a-InGaZnO4 (cooling rate 270 K/ps), O atom (bonded to 1 In and 3 Zn; 3.82 Å from the defect) at interstitial H (charge -1; as H on metal; nearest metals Ga at 1.8 Å, Zn at 1.8 Å, Zn at 2.0 Å, Ga at 2.7 Å and In at 3.5 Å)
functional: LAK on r²SCAN geometries
remark: such values missed their lab check; a learned potential made the glass; usually not the lowest form at this charge
¹⁷O quadrupolar coupling constant C_Q: -4.55 MHz